At the optB88-vdW level, Hf3SSe5 in R3 (+0.5% biaxial strain in the (0001) plane) shows an atomic volume of 25.4 Å³ per atom.

At the DFT (PBEsol) level, CoPd intermetallic in R-3m, no. 166 (+2% strain applied along the [0001] axis) shows an atomic volume of 12.9 Å³ per atom.